Crystal & Space group & System & Theory & Result \\
\hline
AlSiCN & P3m1 & -2.4% biaxial strain in the (0001) plane & r2SCAN & energy relative to the unstrained structure 22.09 meV per atom; mean in-plane normal stress in the tension-positive convention -14.81 GPa \\
HgCdC$_{4}$N$_{4}$S$_{4}$ & I$\bar{4}$ & under uniaxial strain of +1.5% in the [100] direction & PBEsol & energy relative to the unstrained structure 0.251 meV per atom; uniaxial stress (tension positive) 0.266 GPa \\